Calculated properties

* (112̄0)-oriented CsLiTlBi surface (space group R3m), 9.8 Å thin film: r²SCAN ionization energy 3.17 eV